Relaxed structures from a DFT study of the step O-H* + (O)2MoCl3* → (O)3MoCl2* + HCl (earlier: MoCl5 binds at O-H and loses Cl as HCl, then the grafted group loses Cl as HCl to another O-H) on amorphous SiO2 with 4.1 OH per nm²

They can include metastable forms, forms that only their symmetry keeps from distorting, and reference structures, such as a clean host or a free molecule. Many lattices were held, and may come from another functional. Learned potentials proposed many of the starting structures, and made any amorphous part.

A slab (3 Cl, 10 H, 1 Mo, 60 O and 29 Si atoms, net moment 1 μB), relaxed in r2SCAN+rVV10 with the first 34 atoms held:
103
Lattice="12.0481 0 0 -0.1842 12.0409 0 0 0 22" pbc="T T F"
H 6.495 8.504 4.75
H 5.891 4.253 4.939
H 1.397 2.37 4.971
H 11.44 11.547 4.986
O 0.269 11.591 5.368
O 0.771 2.226 5.683
O 8.161 3.645 5.842
H 10.633 4.226 5.962
Si 6.606 3.958 6.186
Si 6.571 8.685 6.199
Si 0.771 0.764 6.404
O 7.192 10.182 6.494
H 2.94 4.14 6.634
Si 9.444 3.98 6.777
O 7.549 7.546 6.842
O 5.076 8.57 6.836
O 5.941 2.668 6.897
O 2.237 0.405 6.96
O 6.488 5.182 7.231
O 9.145 0.083 7.454
O 11.695 0.874 7.534
O 9.067 5.368 7.56
O 3.884 10.753 7.625
O 9.703 2.679 7.701
Si 7.654 6.183 7.718
Si 7.948 10.878 7.75
Si 3.326 0.06 8.097
Si 10.2 1.178 8.051
Si 4.285 9.267 8.062
O 8.806 9.659 8.397
O 2.968 8.441 8.585
O 6.863 11.426 8.851
O 5.329 9.28 9.312
O 2.308 11.819 9.435
Si 3.008 4.293 8.081
O 2.998 5.89 8.216
O 4.472 1.163 8.408
Si 5.361 2.516 8.416
O 4.382 3.749 8.739
O 1.8 3.584 8.901
O 7.298 6.465 9.266
Si 2.853 7.022 9.328
O 6.532 2.614 9.55
O 10.346 1.096 9.654
Si 9.203 9.478 9.964
O 1.418 6.795 10.054
O 10.685 10.009 10.241
O 11.734 3.279 10.323
O 4.143 7.028 10.326
Si 1.307 3.31 10.425
O 9.038 3.169 10.518
O 9.006 7.967 10.482
Si 7.097 11.483 10.456
Si 10.455 2.36 10.676
Si 7.649 7.102 10.697
Si 4.962 8.404 10.669
O 7.948 0.853 10.826
Si 7.606 2.43 10.751
Si 2.016 0.284 10.894
O 8.173 10.354 10.855
O 1.961 1.916 10.968
O 0.335 11.796 11.126
O 6.406 7.984 11.27
O 1.734 4.57 11.389
Si 1.215 6.112 11.519
O 5.848 11.292 11.46
O 3.963 9.253 11.606
Si 11.422 10.589 11.559
O 7.957 5.958 11.785
O 2.774 11.627 12.015
O 11.754 6.093 12.136
O 0.223 9.324 12.103
O 10.721 1.813 12.161
O 7.097 2.771 12.258
O 1.963 7.188 12.496
O 10.341 11.231 12.609
Si 3.374 10.284 12.713
H 7.927 10.189 13.001
Si 1.164 8.479 13.123
Si 5.964 11.253 13.116
Si 10.31 0.687 13.245
Si 8.585 5.811 13.25
O 9.156 4.293 13.39
Si 7.369 1.841 13.576
O 9.733 6.901 13.58
O 2.274 9.522 13.638
O 7.19 10.331 13.604
O 6.223 0.728 13.656
O 8.784 1.065 13.654
Si 11.312 6.529 13.652
O 4.578 10.682 13.693
H 9.917 4.216 13.989
Cl 4.885 4.469 14.094
O 0.121 7.808 14.181
O 7.391 5.998 14.379
O 11.274 0.717 14.538
O 11.545 5.22 14.596
O 7.175 2.748 14.935
H 11.171 1.413 15.19
Mo 6.857 4.506 15.317
H 11.347 5.302 15.536
Cl 8.873 4.589 16.588
Cl 5.692 4.866 17.2

A slab (3 Cl, 10 H, 1 Mo, 60 O and 29 Si atoms, net moment 1 μB), relaxed in rev-vdW-DF2 with the first 34 atoms held:
103
Lattice="12.0481 0 0 -0.1842 12.0409 0 0 0 22" pbc="T T F"
H 6.495 8.504 4.75
H 5.891 4.253 4.939
H 1.397 2.37 4.971
H 11.44 11.547 4.986
O 0.269 11.591 5.368
O 0.771 2.226 5.683
O 8.161 3.645 5.842
H 10.633 4.226 5.962
Si 6.606 3.958 6.186
Si 6.571 8.685 6.199
Si 0.771 0.764 6.404
O 7.192 10.182 6.494
H 2.94 4.14 6.634
Si 9.444 3.98 6.777
O 7.549 7.546 6.842
O 5.076 8.57 6.836
O 5.941 2.668 6.897
O 2.237 0.405 6.96
O 6.488 5.182 7.231
O 9.145 0.083 7.454
O 11.695 0.874 7.534
O 9.067 5.368 7.56
O 3.884 10.753 7.625
O 9.703 2.679 7.701
Si 7.654 6.183 7.718
Si 7.948 10.878 7.75
Si 3.326 0.06 8.097
Si 10.2 1.178 8.051
Si 4.285 9.267 8.062
O 8.806 9.659 8.397
O 2.968 8.441 8.585
O 6.863 11.426 8.851
O 5.329 9.28 9.312
O 2.308 11.819 9.435
Si 2.991 4.291 8.085
O 2.929 5.897 8.209
O 4.477 1.167 8.429
Si 5.362 2.532 8.432
O 4.385 3.781 8.761
O 1.787 3.55 8.903
O 7.285 6.453 9.278
Si 2.83 7.023 9.348
O 6.536 2.634 9.574
O 10.348 1.095 9.669
Si 9.219 9.467 9.97
O 1.394 6.826 10.109
O 10.71 10.009 10.247
O 4.148 6.999 10.331
O 11.736 3.3 10.357
Si 1.32 3.308 10.453
O 9.036 7.941 10.491
Si 7.098 11.478 10.471
O 9.037 3.193 10.556
Si 10.456 2.363 10.707
Si 7.658 7.086 10.718
Si 4.962 8.392 10.68
Si 7.599 2.443 10.794
Si 2.042 0.279 10.92
O 7.953 0.854 10.865
O 8.182 10.34 10.876
O 1.994 1.919 11.011
O 0.352 11.794 11.177
O 6.414 7.986 11.299
O 1.768 4.572 11.419
O 5.847 11.273 11.491
Si 1.218 6.112 11.579
O 3.94 9.227 11.625
Si 11.427 10.58 11.598
O 7.958 5.933 11.815
O 2.82 11.635 12.048
O 0.212 9.294 12.149
O 10.733 1.815 12.203
O 11.75 6.07 12.214
O 7.077 2.785 12.308
O 1.981 7.174 12.578
O 10.328 11.219 12.653
Si 3.391 10.271 12.756
H 7.983 10.181 13.019
Si 1.165 8.475 13.197
Si 5.997 11.231 13.16
Si 10.316 0.689 13.301
Si 8.557 5.815 13.31
O 9.134 4.29 13.484
Si 7.357 1.856 13.641
O 9.71 6.922 13.643
O 7.249 10.321 13.645
O 6.217 0.715 13.712
O 8.791 1.09 13.737
Si 11.297 6.527 13.735
O 2.272 9.54 13.705
O 4.614 10.627 13.748
H 9.909 4.237 14.089
Cl 4.827 4.485 14.098
O 0.121 7.808 14.276
O 7.332 6.027 14.418
O 11.305 0.703 14.592
O 11.5 5.209 14.701
O 7.119 2.768 15.005
H 11.215 1.409 15.25
Mo 6.777 4.537 15.372
H 11.302 5.315 15.65
Cl 8.751 4.65 16.7
Cl 5.554 4.911 17.226

A slab (3 Cl, 10 H, 1 Mo, 60 O and 29 Si atoms, net moment 1 μB), relaxed in PBEsol with the first 34 atoms held:
103
Lattice="12.0481 0 0 -0.1842 12.0409 0 0 0 22" pbc="T T F"
H 6.495 8.504 4.75
H 5.891 4.253 4.939
H 1.397 2.37 4.971
H 11.44 11.547 4.986
O 0.269 11.591 5.368
O 0.771 2.226 5.683
O 8.161 3.645 5.842
H 10.633 4.226 5.962
Si 6.606 3.958 6.186
Si 6.571 8.685 6.199
Si 0.771 0.764 6.404
O 7.192 10.182 6.494
H 2.94 4.14 6.634
Si 9.444 3.98 6.777
O 7.549 7.546 6.842
O 5.076 8.57 6.836
O 5.941 2.668 6.897
O 2.237 0.405 6.96
O 6.488 5.182 7.231
O 9.145 0.083 7.454
O 11.695 0.874 7.534
O 9.067 5.368 7.56
O 3.884 10.753 7.625
O 9.703 2.679 7.701
Si 7.654 6.183 7.718
Si 7.948 10.878 7.75
Si 3.326 0.06 8.097
Si 10.2 1.178 8.051
Si 4.285 9.267 8.062
O 8.806 9.659 8.397
O 2.968 8.441 8.585
O 6.863 11.426 8.851
O 5.329 9.28 9.312
O 2.308 11.819 9.435
Si 2.999 4.289 8.094
O 2.953 5.895 8.215
O 4.477 1.166 8.411
Si 5.364 2.527 8.429
O 4.389 3.772 8.762
O 1.792 3.561 8.912
O 7.289 6.45 9.276
Si 2.838 7.023 9.349
O 6.528 2.614 9.581
O 10.351 1.087 9.663
Si 9.205 9.468 9.972
O 1.402 6.811 10.099
O 4.143 7.009 10.34
O 10.698 9.989 10.257
O 11.733 3.289 10.355
O 9.039 3.177 10.547
Si 1.312 3.304 10.453
O 9.021 7.944 10.483
Si 7.092 11.476 10.469
Si 10.456 2.349 10.7
Si 7.646 7.095 10.711
Si 4.955 8.401 10.675
Si 7.605 2.426 10.789
Si 2.027 0.273 10.912
O 7.963 0.843 10.856
O 8.166 10.333 10.882
O 1.972 1.91 11.005
O 0.343 11.774 11.149
O 6.405 7.992 11.287
O 1.763 4.563 11.418
O 5.834 11.299 11.482
Si 1.23 6.107 11.571
O 3.953 9.24 11.63
Si 11.431 10.562 11.593
O 7.931 5.956 11.821
O 2.794 11.629 12.042
O 0.224 9.285 12.142
O 10.737 1.795 12.19
O 11.772 6.063 12.214
O 7.095 2.772 12.306
O 1.999 7.169 12.558
O 10.35 11.2 12.654
Si 3.382 10.277 12.75
H 7.904 10.157 12.926
Si 5.978 11.256 13.148
Si 1.175 8.459 13.181
Si 10.332 0.667 13.286
Si 8.579 5.823 13.29
O 9.162 4.301 13.427
Si 7.391 1.838 13.629
O 9.722 6.941 13.601
O 7.229 10.339 13.608
O 6.224 0.73 13.723
O 8.804 1.049 13.709
Si 11.3 6.522 13.725
O 2.279 9.524 13.695
O 4.591 10.67 13.741
H 9.999 4.271 13.955
Cl 4.904 4.46 14.326
O 0.14 7.79 14.262
O 7.396 6.004 14.445
O 11.31 0.698 14.579
O 11.438 5.207 14.697
O 7.235 2.747 15.007
H 11.212 1.413 15.226
Mo 6.931 4.502 15.409
H 10.931 5.223 15.544
Cl 8.983 4.645 16.62
Cl 5.872 4.839 17.349

A slab (2 Cl, 9 H, 1 Mo, 60 O and 29 Si atoms, net moment 1 μB), relaxed in r2SCAN+rVV10 with the first 34 atoms held:
101
Lattice="12.0481 0 0 -0.1842 12.0409 0 0 0 22" pbc="T T F"
H 6.495 8.504 4.75
H 5.891 4.253 4.939
H 1.397 2.37 4.971
H 11.44 11.547 4.986
O 0.269 11.59 5.368
O 0.771 2.226 5.683
O 8.161 3.645 5.842
H 10.634 4.226 5.962
Si 6.606 3.958 6.186
Si 6.571 8.685 6.199
Si 0.771 0.764 6.404
O 7.192 10.182 6.494
H 2.94 4.14 6.634
Si 9.444 3.98 6.777
O 7.549 7.546 6.842
O 5.076 8.57 6.836
O 5.941 2.668 6.898
O 2.237 0.405 6.96
O 6.488 5.182 7.231
O 9.145 0.083 7.454
O 11.695 0.874 7.534
O 9.067 5.368 7.56
O 3.884 10.753 7.625
O 9.703 2.679 7.701
Si 7.654 6.183 7.718
Si 7.948 10.878 7.75
Si 3.326 0.06 8.096
Si 10.2 1.178 8.051
Si 4.285 9.267 8.062
O 8.806 9.659 8.397
O 2.968 8.441 8.585
O 6.863 11.426 8.851
O 5.329 9.28 9.312
O 2.308 11.819 9.435
Si 3.013 4.299 8.079
O 3.026 5.896 8.204
O 4.474 1.161 8.408
Si 5.358 2.515 8.413
O 4.381 3.746 8.742
O 1.801 3.602 8.9
O 7.306 6.451 9.271
Si 2.855 7.02 9.322
O 6.534 2.618 9.541
O 10.33 1.095 9.655
O 1.41 6.786 10.018
Si 9.192 9.476 9.968
O 10.668 10.021 10.25
O 11.728 3.276 10.293
O 4.138 7.029 10.329
Si 1.299 3.321 10.419
O 9.036 3.182 10.52
O 8.999 7.964 10.487
Si 7.091 11.488 10.455
Si 7.604 2.442 10.741
Si 10.452 2.366 10.666
Si 7.652 7.083 10.707
Si 4.962 8.402 10.67
O 7.934 0.862 10.837
Si 2.003 0.291 10.888
O 8.16 10.354 10.857
O 1.96 1.927 10.96
O 0.313 11.825 11.108
O 6.404 7.968 11.27
O 1.694 4.583 11.39
Si 1.171 6.132 11.491
O 5.835 11.299 11.451
O 3.97 9.257 11.609
Si 11.409 10.616 11.56
O 7.947 5.934 11.802
O 2.749 11.622 12.012
O 11.702 6.161 12.07
O 0.224 9.366 12.103
O 10.712 1.847 12.16
O 7.089 2.808 12.244
O 1.941 7.2 12.46
O 10.33 11.266 12.611
Si 3.359 10.281 12.712
H 7.909 10.197 13.004
Si 1.144 8.482 13.111
Si 5.946 11.268 13.106
Si 10.304 0.723 13.245
Si 8.503 5.871 13.311
Si 7.354 1.86 13.549
O 9.688 6.95 13.52
O 6.205 0.752 13.628
Si 11.263 6.541 13.621
O 2.271 9.507 13.635
O 7.177 10.362 13.607
O 8.773 1.102 13.653
O 4.56 10.704 13.688
O 8.938 4.422 13.89
O 0.1 7.804 14.15
O 7.279 6.098 14.431
O 11.269 0.757 14.535
H 10.787 4.658 14.6
O 11.515 5.299 14.616
O 7.111 2.788 14.895
H 11.265 1.521 15.115
Mo 7.499 4.498 15.373
Cl 5.757 4.893 16.778
Cl 9.091 4.598 16.949

A slab (2 Cl, 9 H, 1 Mo, 60 O and 29 Si atoms, net moment 1 μB), relaxed in rev-vdW-DF2 with the first 34 atoms held:
101
Lattice="12.0481 0 0 -0.1842 12.0409 0 0 0 22" pbc="T T F"
H 6.495 8.504 4.75
H 5.891 4.253 4.939
H 1.397 2.37 4.971
H 11.44 11.547 4.986
O 0.269 11.59 5.368
O 0.771 2.226 5.683
O 8.161 3.645 5.842
H 10.634 4.226 5.962
Si 6.606 3.958 6.186
Si 6.571 8.685 6.199
Si 0.771 0.764 6.404
O 7.192 10.182 6.494
H 2.94 4.14 6.634
Si 9.444 3.98 6.777
O 7.549 7.546 6.842
O 5.076 8.57 6.836
O 5.941 2.668 6.898
O 2.237 0.405 6.96
O 6.488 5.182 7.231
O 9.145 0.083 7.454
O 11.695 0.874 7.534
O 9.067 5.368 7.56
O 3.884 10.753 7.625
O 9.703 2.679 7.701
Si 7.654 6.183 7.718
Si 7.948 10.878 7.75
Si 3.326 0.06 8.096
Si 10.2 1.178 8.051
Si 4.285 9.267 8.062
O 8.806 9.659 8.397
O 2.968 8.441 8.585
O 6.863 11.426 8.851
O 5.329 9.28 9.312
O 2.308 11.819 9.435
Si 2.995 4.295 8.082
O 2.953 5.902 8.197
O 4.479 1.165 8.429
Si 5.36 2.531 8.429
O 4.383 3.778 8.764
O 1.787 3.563 8.9
O 7.293 6.438 9.284
Si 2.831 7.021 9.341
O 6.537 2.639 9.568
O 10.331 1.092 9.671
Si 9.21 9.464 9.974
O 1.383 6.82 10.07
O 11.729 3.293 10.327
O 4.144 6.998 10.332
O 10.696 10.017 10.255
Si 1.311 3.315 10.446
O 9.028 7.938 10.495
Si 7.091 11.481 10.471
O 9.036 3.204 10.559
Si 10.452 2.366 10.698
Si 7.661 7.067 10.727
Si 4.962 8.389 10.68
Si 7.597 2.454 10.787
Si 2.029 0.283 10.915
O 7.936 0.862 10.878
O 8.172 10.341 10.878
O 1.99 1.927 11.004
O 0.33 11.817 11.16
O 6.412 7.97 11.3
O 1.727 4.584 11.416
Si 1.17 6.131 11.547
O 5.834 11.276 11.482
O 3.946 9.228 11.628
Si 11.414 10.599 11.601
O 7.948 5.909 11.834
O 2.792 11.626 12.048
O 11.694 6.14 12.141
O 10.722 1.846 12.204
O 0.212 9.327 12.153
O 7.076 2.821 12.3
O 1.958 7.179 12.54
O 10.317 11.246 12.655
Si 3.373 10.264 12.757
H 7.967 10.191 13.023
Si 1.144 8.467 13.189
Si 5.977 11.24 13.15
Si 10.313 0.716 13.302
Si 8.471 5.877 13.371
Si 7.346 1.865 13.617
O 9.666 6.964 13.587
O 7.233 10.343 13.646
O 6.2 0.734 13.683
O 8.782 1.114 13.735
Si 11.248 6.523 13.705
O 2.267 9.518 13.705
O 4.594 10.646 13.745
O 8.895 4.428 13.995
O 0.1 7.787 14.248
O 7.206 6.124 14.463
O 11.306 0.732 14.589
H 10.702 4.644 14.67
O 11.467 5.261 14.705
O 7.068 2.791 14.974
H 11.328 1.513 15.164
Mo 7.396 4.53 15.438
Cl 5.577 4.904 16.756
Cl 8.919 4.702 17.081

A slab (2 Cl, 9 H, 1 Mo, 60 O and 29 Si atoms, net moment 1 μB), relaxed in PBEsol with the first 34 atoms held:
101
Lattice="12.0481 0 0 -0.1842 12.0409 0 0 0 22" pbc="T T F"
H 6.495 8.504 4.75
H 5.891 4.253 4.939
H 1.397 2.37 4.971
H 11.44 11.547 4.986
O 0.269 11.59 5.368
O 0.771 2.226 5.683
O 8.161 3.645 5.842
H 10.634 4.226 5.962
Si 6.606 3.958 6.186
Si 6.571 8.685 6.199
Si 0.771 0.764 6.404
O 7.192 10.182 6.494
H 2.94 4.14 6.634
Si 9.444 3.98 6.777
O 7.549 7.546 6.842
O 5.076 8.57 6.836
O 5.941 2.668 6.898
O 2.237 0.405 6.96
O 6.488 5.182 7.231
O 9.145 0.083 7.454
O 11.695 0.874 7.534
O 9.067 5.368 7.56
O 3.884 10.753 7.625
O 9.703 2.679 7.701
Si 7.654 6.183 7.718
Si 7.948 10.878 7.75
Si 3.326 0.06 8.096
Si 10.2 1.178 8.051
Si 4.285 9.267 8.062
O 8.806 9.659 8.397
O 2.968 8.441 8.585
O 6.863 11.426 8.851
O 5.329 9.28 9.312
O 2.308 11.819 9.435
Si 3.002 4.295 8.091
O 2.976 5.902 8.197
O 4.476 1.166 8.411
Si 5.359 2.527 8.423
O 4.388 3.771 8.765
O 1.794 3.579 8.914
O 7.306 6.43 9.284
Si 2.841 7.02 9.339
O 6.532 2.618 9.563
O 10.334 1.083 9.665
Si 9.196 9.469 9.977
O 1.393 6.804 10.058
O 11.729 3.281 10.325
O 4.141 7.005 10.337
O 10.68 10.011 10.269
O 9.039 3.19 10.536
Si 1.306 3.315 10.45
O 9.018 7.944 10.489
Si 7.085 11.481 10.467
Si 10.452 2.354 10.688
Si 7.66 7.071 10.724
Si 4.96 8.392 10.674
Si 7.605 2.44 10.769
Si 2.016 0.281 10.907
O 7.943 0.853 10.871
O 8.154 10.335 10.884
O 1.977 1.922 11
O 0.32 11.812 11.141
O 6.407 7.963 11.287
O 1.714 4.579 11.422
Si 1.179 6.131 11.539
O 5.817 11.298 11.465
O 3.965 9.235 11.632
Si 11.409 10.6 11.602
O 7.954 5.931 11.845
O 2.772 11.618 12.036
O 11.707 6.153 12.133
O 10.713 1.836 12.192
O 0.213 9.338 12.157
O 7.093 2.825 12.277
O 1.97 7.187 12.516
Si 3.372 10.269 12.745
O 10.321 11.247 12.655
H 7.905 10.193 12.94
Si 5.958 11.27 13.129
Si 1.153 8.466 13.171
Si 10.306 0.713 13.292
Si 8.493 5.899 13.373
Si 7.351 1.87 13.59
O 9.686 6.985 13.573
O 7.221 10.383 13.611
O 6.188 0.761 13.665
O 8.776 1.11 13.72
Si 11.263 6.532 13.693
O 2.279 9.509 13.692
O 4.579 10.683 13.734
O 8.937 4.453 13.992
O 0.123 7.786 14.239
O 7.239 6.124 14.473
O 11.283 0.74 14.584
H 10.65 4.687 14.634
O 11.45 5.269 14.688
O 7.09 2.81 14.937
H 11.284 1.522 15.156
Mo 7.453 4.524 15.423
Cl 5.677 4.902 16.773
Cl 8.972 4.654 17.052
